| formula | symmetry | case | functional | remark | result |
|---|---|---|---|---|---|
| clean Co(0001) | - | reaction HfCl4 → HfCl3* + Cl* at a full inhibitor layer of aniline (bound by aniline → C6H6N* + ½ H2; 2.0 per nm²), less one molecule per cell,, simulation cell cross-section 1.47 nm² | rev-vdW-DF2//r²SCAN+rVV10 | not checked against measurements | reaction energy with the products still adsorbed, referenced to the separated reactants -2.16 eV |
| gas-phase reaction HfCp(NMe2)3 + HF → HfCpF(NMe2)2 + HNMe2 | - | - | transition-state theory on PBE0-D3(BJ) | not checked against measurements; the reactants first form a complex; the barrier from the reactants' complex may be much higher | log10 of the pseudo-first-order rate constant in s⁻¹ at 100 Pa of co-reactant and 300 °C 6.3; log10 of the pseudo-first-order rate constant in s⁻¹ at 100 Pa of co-reactant and 400 °C 5.7 |
| V_O near the a-Al₂O₃/a-InGa₃Zn₂O₈ interface | - | 0.7 Å into the amorphous Al2O3 from interface 1, total charge 0, reaction: the O vacancy + H2 → 2 H on its cations | HSE06 + transition-state theory with a kT/h prefactor | one path at one site in one model; not checked against measurements | log10 of the backward rate constant in s⁻¹, including ZPE correction, at 125 °C -13.4; log10 of the backward rate constant in s⁻¹, including ZPE correction, at 400 °C -2.4 |
| electron-impact dissociative attachment of SiClBr₃ gas forming SiBr₃ and Cl⁻ | - | - | CCSD(T)//ωB97X-D3(BJ) | not checked against measurements | thermochemical threshold at 0 K 0.97 eV |
| Si(100)-(2×1) with one OH and one H coadsorbed on each dimer in a non-alternating arrangement along the row | - | O atom (in OH; bonded to H, and to Si of the surface; donating an H bond to O) of reacted H2O2 (split into 2 × OH (on Si)), adsorbate coverage of 0.85 per nm² | HSE06 ΔSCF on r²SCAN+rVV10 geometries | other products may be lower | O 1s BE (vs. E_vac of the adsorbate-free surface, one-point calibration to experiment) 536.57 eV |
| the bcc Mo(110) / 3 atomic planes of N-terminated rock-salt TiN(111) / bcc Mo(110) junction | - | listed from the bottom up, matched at 10:9:10 surface cells, strained by up to 0.9%, close-packed rows parallel | RPBE | the same calculation in r2SCAN missed its lab check; an idealized interface | adhesion strength as work of adhesion, TiN to overlying Mo 3.78 J m-2 |
| F on O's site in amorphous In-Zn oxide (In:Zn = 1:3) | - | Fermi level at the conduction band minimum, against ½F2 and ½O2 | HISS | a learned potential made the glass; not checked against measurements; the sites that gave a value needn't be typical; some sites trap no further electrons; some of its traps are shallow in r2SCAN, and may ionise in a larger cell | SD of E_form over sites (charge state -1) 0.76 eV |
| aqueous SiH3-GeH3 | - | before any attack on the bond shown by the dash | B3LYP-D4/C-PCM | - | r(Si–Ge_leaving) 2.390 Å |
| reaction 2 Ir(CH2CHCH2)(CO)3(g) + 9 AlH(CH3)2(g) → Ir2Al9(s) + 12 C2H2(g) + 6 CO(g) + 49/2 H2(g) | - | - | optB88-vdW//rev-vdW-DF2 | this method missed its lab check, putting depositions too far uphill | electronic contribution to the reaction energy 29.57 eV; Gibbs reaction energy at 200 °C, all gases at 1 bar each 8.31 eV; Gibbs reaction energy at 300 °C, all gases at 1 bar each 4.74 eV; Gibbs reaction energy at 400 °C, all gases at 1 bar each 1.14 eV |
| elementary step cyclo[C(CC)CHCHCHCHCH]* + O* -> cyclo[C(CC)CCHCHCHCH]* + OH* on the Ru(101̄5) surface | - | - | harmonic transition-state theory on rev-vdW-DF2 | this method missed its lab check on barriers | lg(kf/s⁻¹) at 200 °C, site-normalised, unit coverages -2.1; lg(kf/s⁻¹) at 300 °C, site-normalised, unit coverages 0.6; lg(kf/s⁻¹) at 400 °C, site-normalised, unit coverages 2.5; log₁₀(k_−1/s⁻¹), reverse step, per site with θ = 1 for each reacting adsorbate, T = 300 °C 4.1 |
| α-quartz silica | No. 154 | interstitial Si (Siᵢ), most stable geometry for each charge state | DD-r²SCAN | a doubtful state; the supercell may bias an open shell's anisotropy; depends on the cell's size; not checked against measurements | min eig(Pij), elastic dipole tensor, q = +1, EF − E_VBM = 0 (positive for expansion) -3.3 eV; middle principal elastic dipole moment at charge +1, Fermi level at VBM (sign convention: positive expands the crystal) 10.3 eV; largest principal value of the elastic dipole tensor in charge state +1 with the Fermi level at the VBM (positive for lattice expansion) 19.9 eV |
| c-Ge (Fd-3m) at a substitutional P doping level of 2.0×10²⁰ cm⁻³ (atomic fraction 0.463%) | - | periodic array of neutral dopants, at the undoped r2SCAN lattice, conduction band edge taken at L | DFT (r2SCAN) | not checked against measurements | spin-orbit correction to the Fermi energy measured from the conduction band minimum of the undoped host with rigid bands at the same electron density 0.000 eV |
| pristine α-Al₂O₃(0001) | - | B atom (bonded to 3 Cl, and to O of the surface) of intact adsorbed BCl3, adsorbate coverage of 0.73 per nm² | HSE06 ΔSCF on r²SCAN+rVV10 geometries | its lab check passed, but had no case like this; at best metastable, as a reacted form is lower; a bond of the surface opens | B 1s BE (vs. E_vac of the adsorbate-free surface, one-point calibration to experiment) 199.17 eV |
| the reaction MoF6(g) + 6 Zn(C2H5)2(g) → Mo(s) + 6 Zn(C2H5)F(g) + 6 C2H4(g) + 3 H2(g) | - | - | optB88-vdW//rev-vdW-DF2 | this method missed its lab check, putting depositions too far uphill | electronic contribution to the reaction energy 3.66 eV; Gibbs reaction energy at 200 °C, all gases at 1 bar each -2.57 eV; Gibbs reaction energy at 300 °C, all gases at 1 bar each -3.68 eV; Gibbs reaction energy at 400 °C, all gases at 1 bar each -4.78 eV |
| pristine TiN(100) | - | reaction BuCHCH2 → C6H11* + H* (by C-H scission, with the H going to the surface's N; BuCHCH2 = 1-hexene), simulation cell cross-section 1.16 nm² | r²SCAN+rVV10 | not checked against measurements | reaction energy with the products still adsorbed, referenced to the separated reactants 0.05 eV |
| the aqueous cleavage of the Sn-O bond of Sn(OH)3-OSn(OH)3 (a cluster model of SnO2) by H2O2 (keeping its O-O bond) | - | 3 further explicit waters, etchant at 1 mol/L, a path on which the metal first binds the new group | ωB97M-V/SMD//B3LYP-D4 | this method missed its lab check; includes the metal's uptake of water; the metal may hold too few waters; forms with a further bridge, which can be much lower, were left out | electronic energy change from the isolated reactants to the product complex -111.0 kJ/mol |